Calculated properties

crystal  case  method  remark  shortest Hf–O bond length [Å]  length of the longest hafnium–oxygen bond [Å]  d(Hf–C_ads) [Å]
bare, unpassivated (001) surface of the monoclinic polymorph of HfO$_{2}$  surface Hf atom (bonded to 5 O, and to C of the adsorbate; 0.8 Å below the adsorbate-free surface's top heavy atom) beside intact adsorbed SiMe4, surface concentration Γ = 0.95 nm⁻²  r²SCAN+rVV10  the surface is metastable, as it has a lower form  1.97  2.29  2.75